compound, system, method, remark, result
F segregated to the Σ3 (111)[1-10] symmetric tilt GB in body-centred cubic Mo, "interstitial, 2.91 solute atoms per nm²", PBEsol + Landauer transport, the same calculation in r2SCAN missed its lab check on pure metals' clean boundaries; may not be converged, "ΔRA relative to the clean boundary 0.078 fΩ m²; specific resistance (resistance × area) 0.849 fΩ m²; ⟨R⟩, average electron reflection probability 51.5 %; G/A (Landauer) 0.6069 ×10¹⁵ S/m²"
SiH3SiHSiH3 adsorbed on Si-terminated PtSi(011) (axes b < a < c), -, RPBE//rev-vdW-DF2, the same calculation in rev-vdW-DF2 missed its lab check, formation energy referenced to gas-phase SiH4 and H2 -0.35 eV
"In-Ga-Zn oxide (amorphous, 4:2:3 metal atomic ratio)", "O atom (neighbours Ga at 1.82 Å (which has 4 O), Zn at 1.99 Å (5 O), In at 2.08 Å (6 O); 3.38 Å from the defect) at an O vacancy (charge 0; the missing O was bonded to 1 In and 2 Ga; nearest metals Ga at 1.5 Å, In at 1.7 Å, Ga at 2.9 Å, In at 3.0 Å and Zn at 3.2 Å), 1 eV broadening, energy scale calibrated to ZnO's measured peak", LAK with a full core hole on r²SCAN geometries, such values missed their lab check; a learned potential made the glass, photon energy at which the O K-edge absorption cross section first reaches 0.25 Mb 531.93 eV; intensity-weighted mean energy of the O K-edge absorption (528–548 eV) 538.71 eV; energy of the 1st of 3 peaks in the oxygen K-edge X-ray absorption spectrum 533.7 eV; energy of the 2nd of 3 maxima in the oxygen K-edge X-ray absorption spectrum 538.5 eV; energy of the 3rd of 3 peaks in the O K-edge XAS spectrum 540.8 eV
"clean Si0.5Ge0.5(001)-(2×1), coherently strained to the Si lattice constant (−2.0%)", "reaction SiH4(g) → SiH3* + H* (dissociative adsorption) at the two atoms of one dimer (bare Ge and bare Ge), 2.36 nm² cell", HSE06-D3(BJ)//r²SCAN+rVV10, r2SCAN+rVV10 missed its lab check on barriers; one random arrangement of the alloy, "energy barrier measured from the adsorbed state 0.67 eV; saddle-point energy relative to the separated reactants 0.25 eV; reverse barrier height Eb,rev 1.84 eV; overall activation energy, largest rise from any state to a later one 0.67 eV"
"Al0.83Sc0.17N (wurtzite, compensated vacancies, cation sites 2.08% vacant, N sites 2.08% vacant)", "stress-free, one quasi-random Al39Sc8N47 cell", r²SCAN+rVV10, -, ρ 3.263 g/cm3; effective polar phonon wavenumber perpendicular to c 625 cm^-1; effective polar phonon frequency (∥ c) 526 cm^-1
a-InGaZnO4 model prepared by cooling at 3 K/ps, "Zn atom (bonded to 4 O; 2.46 Å from the defect) at interstitial H (charge -1; as a hydroxyl; nearest metals Zn at 2.3 Å, Zn at 2.5 Å, In at 2.6 Å, In at 2.6 Å and Ga at 3.0 Å)", r2SCAN, "such values missed their lab check; a learned potential made the glass; it may ionize in a larger cell; metals trap two of the electrons, and in HSE06 such forms are almost never as stable as charge +1", electric quadrupole interaction constant C_Q(⁶⁷Zn) -23.0 MHz; asymmetry ηQ of the quadrupole coupling tensor 0.75
MgCl2 (10-14) surface, "reaction Mg* + 2 Cl* + 2 N2H4(g) → Mg vacancy + MgCl2(N2H4)2(g) at a top Mg atom (originally bonded to 5 Cl), 1.56 nm² cell", HSE06-D3(BJ)//r²SCAN+rVV10, not checked against measurements, overall reaction energy per removed atom 0.81 eV
bixbyite In2O3, "Be at the In position (Be_{In}), on the 24d site with 6 O neighbours at a mean 2.19 Å", HSE06, the host's gap may be too narrow; not checked against measurements, (3+/2+) thermodynamic transition level above the valence band edge 0.69 eV; (3+/2+) thermodynamic transition level below the conduction band edge 1.92 eV; (2+/+) thermodynamic transition level above the valence band edge 0.96 eV; (2+/+) thermodynamic transition level below the conduction band edge 1.65 eV; (+/−) thermodynamic transition level above the valence band edge 1.51 eV; (+/−) thermodynamic transition level below the conduction band edge 1.10 eV
amorphous In-Ga-Zn oxide (In:Ga:Zn = 1:1:4), "O atom (bonded to 1 Ga and 2 Zn; 3.27 Å from the defect) at an O vacancy holding one H (charge -1; as H on metal; the missing O was bonded to 4 Zn; nearest metals Zn at 1.9 Å, Zn at 2.1 Å, Zn at 2.1 Å, Zn at 2.8 Å and Zn at 3.0 Å)", HSE06 on r²SCAN geometries, "such values missed their lab check; a learned potential made the glass; it may ionize in a larger cell; metals trap two of the electrons, and in HSE06 such forms are almost never as stable as charge +1", ¹⁷O C_Q -4.26 MHz
"In-Ga-Zn oxide (amorphous, 1:3:2 metal atomic ratio)", "Ga atom (bonded to 5 O; to 4 O without the defect; 3.53 Å from the defect) at interstitial H (charge -1; as H on metal; nearest metals In at 1.8 Å, Zn at 2.2 Å, Zn at 2.9 Å, Zn at 2.9 Å and Ga at 3.1 Å)", r2SCAN, "not checked against measurements; a learned potential made the glass; usually not the lowest form at this charge; includes a lasting rearrangement of the glass; without the cell's charged background, about 0.2 eV higher per unit of positive charge; with the core hole its sign may differ", "initial-state gallium 1s core-electron binding energy minus its mean value in the film without defects -0.14 eV; initial-state contribution to the Ga 1s binding energy shift, referenced to the same atom with no defect present -0.02 eV"
the gas-phase reaction CH3C(CH2)NC(CH3)NCCH2 → CH3C(CH2)NCCH2 + CH2CNH, -, r²SCAN+rVV10//PBE0-D3(BJ), the same calculation in ωB97M-V missed its lab check on main-group barriers, activation enthalpy of an individual reaction step at 298 K 217.3 kJ/mol
CH2CHCH2(a) → CH2CHCH(a) + H(a) on the Rh(111) facet, -, RPBE//rev-vdW-DF2, not checked against measurements, ΔE of reaction with adsorbates at infinite separation 0.19 eV